Ca2MgS7Si2 (P-421m, #113) | DFT (r2SCAN) | formation energy from the elements: -1.47 eV atom⁻¹
Cd2Mg6S5Te3 (P3m1, #156), +1% biaxial strain parallel to (0001) | DFT (r2SCAN) | V/N: 27.3 Å^3/atom
CdZn4S2Se3 (I-4m2) | PBEsol+D3(BJ) | lowest q = 0 optical phonon frequency ν_opt (minus sign if imaginary): 38.72 cm⁻¹
Cu2GeO4Sr (I-42m, #121) | DFT-PBEsol | electronic DOS in a window of about ±0.2 eV centered on the Fermi energy: 0.173 states/eV per atom
LaVS4 (I41/a) | DFT-PBEsol | elastic constant C33: 91.16 GPa | elastic constant C44: 18.29 GPa | ν_H: 0.402 | polycrystalline longitudinal sound velocity: 4.710 km/s | polycrystalline transverse sound velocity: 1.905 km/s | Debye temperature derived from elastic moduli: 226.4 K
Zn4SbP3Br4 (Cm) | PET-OMAD-S+D3(BJ) (machine-learned potential) | compression modulus: 32 GPa
Fe2MnPdPt2 (P4mm, #99), lattice fixed to that of MnFe2PdNi2 | DFT (r2SCAN) | elastic constant C13: 300.1 GPa | elastic constant C33: 456.4 GPa | elastic constant C44: 174.6 GPa | highest spin magnetic moment among all atomic sites: 3.837 Bohr magnetons | ν_H: 0.333 | polycrystalline longitudinal sound velocity: 5.913 km/s
kyanite (Al2O5Si), uniaxially strained by -1.6% along [100] | WC | calculated E_g (direct): 5.871 eV [measured: unstrained Al2O5Si (kyanite, P-1): band gap 9.4 eV (300 K, normal-incidence specular reflectance)]
Cl6CoNi (R-3m, #166) | rev-vdW-DF2 | mass density: 3.252 g/cm³ | mean nearest-neighbour distance: 2.246 Å | lattice parameter a: 10.19 Å | lattice constant c: 16.89 Å
CdPb4Te5 (C2/m, #12), at 3 GPa | hybrid DFT (HSE06) | calculated E_g (direct): 1.292 eV
Ag5Cu3 (P2/m) | PET-OMAD-S (machine-learned potential) | compression modulus: 126 GPa
Hf2Se10Sn3 (P-3m1, #164) | r²SCAN+D3(BJ) | formation energy from the elements: -0.89 eV atom⁻¹
Ag8TiZr (C2/m, #12) | PET-MAD-S 1.6 (machine-learned potential) | compression modulus: 107 GPa
Al2Ga2N3P (Cm, #8) | DFT-PBEsol | formation energy from the elements: -0.69 eV atom⁻¹
β-diniobium carbide, at 6 GPa | DFT (r2SCAN) | lattice parameter a: 5.389 Å | lattice constant c: 4.909 Å | mass density: 7.984 g/cm³ | mean nearest-neighbour distance: 2.172 Å | d_min(Nb–first shell): 2.170 Å | maximum distance from Nb to its first-shell neighbors: 2.191 Å [measured: Nb2C (hexagonal) at ambient pressure: density 7.8 g/cm³ (298 K); Nb2C (hexagonal, P-31m) at ambient pressure: a = 5.417, c = 4.972 Å]
Al5NiPtRu3 (P4mm, #99), applied [001]–[100] shear of +3% | hybrid DFT (HSE06) | calculated band gap: 0.00 eV